DFT results

Within MACE-MPA-0 (machine-learned potential), Mg substituting for Ti in TiGa6 (space group P63/mmc) (1 in 6) is found to have a ΔE_sub of 2.48 eV.
Within OFR2, S substituting for O in Ca6In2O (space group Fm-3m, #225) (sublattice concentration 1/4) (remark: doubtful: it includes the strain energy of another functional's geometry) is found to have a ΔE_sub of 2.38 eV.
Within DFT (PBEsol), Ag substituting for Rh in Y2RhSi2 (space group C2/m) (1 in 6) is found to have a ΔE_sub of 1.67 eV.
Pb substituting for Si in LaRh6Si3Sb (space group P-6m2, #187) (sublattice concentration 1/9) was studied in PET-OMat-S (machine-learned potential), where its ΔE_sub equals 2.10 eV.
As substituting for C (site 1 of 4) in SnSi5C4Ge2 (space group Pmm2, #25) (sublattice concentration 1/16) was studied in SCAN+rVV10 (remark: doubtful: it includes the strain energy of another functional's geometry), where its ΔE_sub equals 0.66 eV.
Within DFT (PBEsol), Pd substituting for Pt in YPt2B (space group P3212, #153) (sublattice concentration 1/18) is found to have a ΔE_sub of 0.46 eV.
Mn substituting for Ni in Mg2Ni3As (space group R-3m, #166) (sublattice concentration 1/12) was studied in r²SCAN+rVV10, where its ΔE_sub equals 0.39 eV.
Within SCAN+rVV10, Te substituting for Se (site 1 of 2) in Pb8S5Se3 (space group P2/m, #10) (sublattice concentration 1/6) (remark: doubtful: it includes the strain energy of another functional's geometry) is found to have a ΔE_sub of 0.63 eV.
Ca substituting for Sr in Sr2Cu4GeAs3 (space group C222, #21) (sublattice concentration 1/6) was studied in MACE-MPA-0 (machine-learned potential), where its ΔE_sub equals 0.13 eV.
Hf substituting for Ta in Ta3Zn2N (space group P4132) (1 in 12) was studied in AM05 (remark: doubtful: it includes the strain energy of another functional's geometry), where its ΔE_sub equals -0.28 eV.
Within HSE06 hybrid DFT, Zr substituting for Hf in HfNi2B2 (space group I4/mmm, #139) (sublattice concentration 1/5) is found to have a ΔE_sub of -0.01 eV.
C substituting for N (site 2 of 3) in Mg3CrN4 (space group Pmn21, #31) (sublattice concentration 1/16) was studied in r2SCAN meta-GGA, where its ΔE_sub equals 4.00 eV.
Sc substituting for Ti (site 1 of 3) in HfTi3C2As2 (space group P3m1, #156) (sublattice concentration 1/12) was studied in HSE06 hybrid DFT, where its ΔE_sub equals 0.28 eV.
In substituting for Sn in SnGe11 (space group R3) (1 in 4) was studied in r2SCAN meta-GGA, where its ΔE_sub equals 0.29 eV.
As substituting for Cr in L12 CrPt3 (space group Pm-3m) (1 in 8) was studied in DFT (PBEsol) (remark: doubtful), where its ΔE_sub equals 1.16 eV.
Al substituting for Fe (16-fold site) in HfFe5 (space group F-43m, #216) (sublattice concentration 1/20) was studied in PET-OMat-S (machine-learned potential), where its ΔE_sub equals -0.89 eV.
Pt substituting for Ag (10-fold site) in CaAg6Ga4 (space group P-6m2) (1 in 18) was studied in HSE06 hybrid DFT (remark: doubtful: it includes the strain energy of another functional's geometry), where its ΔE_sub equals -1.44 eV.
Pb substituting for Bi in Pd6ZnBi (space group P4/mmm, #123) (sublattice concentration 1/4) was studied in r²SCAN+SOC (remark: doubtful: it includes the strain energy of another functional's geometry), where its ΔE_sub equals -0.13 eV.
Cd substituting for Ca in CaZnPtGe2 (space group I-4m2, #119) (sublattice concentration 1/5) was studied in PET-OMAD-S (machine-learned potential), where its ΔE_sub equals 2.63 eV.
Within r2SCAN meta-GGA, Cl substituting for F in K3SeO4F (space group I4/mcm, #140) (sublattice concentration 1/4) is found to have a ΔE_sub of 1.71 eV.
Within BLYP+D3, Ga substituting for Hg (site 2 of 2) in Cd4Hg2Se5Te (space group P3m1, #156) (sublattice concentration 1/6) (remark: doubtful: it includes the strain energy of another functional's geometry) is found to have a ΔE_sub of -0.75 eV.
As substituting for Se (site 1 of 4) in Sn3Ge5Se5Te3 (space group Cm, #8) (sublattice concentration 1/10) was studied in r²SCAN+rVV10, where its ΔE_sub equals 1.34 eV.
Within HSE06 hybrid DFT, F substituting for N (next to 4 Hf and 2 Zr) in Hf3ZrN2 (space group C2/m, #12) (sublattice concentration 1/12) is found to have a ΔE_sub of 0.33 eV.
Bi substituting for Si in La3CuSiS7 (space group P63, #173) (sublattice concentration 1/4) was studied in HSE06 hybrid DFT, where its ΔE_sub equals 3.59 eV.
Ca substituting for Ti in spinel TiS2 (sublattice concentration 1/16) was studied in r2SCAN meta-GGA, where its ΔE_sub equals 1.69 eV.
Ni substituting for Co in UCo (space group I213) (1 in 16) was studied in BEEF-vdW, where its ΔE_sub equals 0.08 eV.
N substituting for S (site 2 of 6) in Mo3SnS6Se2 (space group P3m1, #156) (sublattice concentration 1/18) was studied in PET-OMAD-S (machine-learned potential) (remark: doubtful: it includes the strain energy of another functional's geometry), where its ΔE_sub equals 1.93 eV.
Within DFT (PBEsol), W substituting for Pd (4-fold site) in Pd2Si (space group P31m, #157) (sublattice concentration 1/18) is found to have a ΔE_sub of 3.04 eV.
Sn substituting for P in MgGeP2 (space group I-42d, #122) (sublattice concentration 1/16) was studied in DFT (PBEsol), where its ΔE_sub equals 1.75 eV.
Sn substituting for Mg in MgZrRuRh (space group P4mm, #99) (sublattice concentration 1/8) was studied in MS-PBEl (remark: doubtful: it includes the strain energy of another functional's geometry), where its ΔE_sub equals -1.14 eV.
Within MACE-MPA-0 (machine-learned potential), Fe substituting for Cu (next to 6 Ag and 6 Cu) in Ag3Cu2Al2 (space group R3m, #160) (sublattice concentration 1/8) is found to have a ΔE_sub of 1.04 eV.
Within AM05, Sr substituting for K (next to 3 Bi and 6 K) in RbK2Bi (space group P-6m2, #187) (sublattice concentration 1/12) (remark: doubtful) is found to have a ΔE_sub of -0.21 eV.